Calculated properties

Calculations on C12H15NO4S [P-1] with r²SCAN+rVV10 yield an enthalpy of formation of -0.3 eV/atom.
Calculations on Rb3NaCa2F9 [P-3m1] with DFT-r2SCAN yield an enthalpy of formation of -3.2 eV/atom.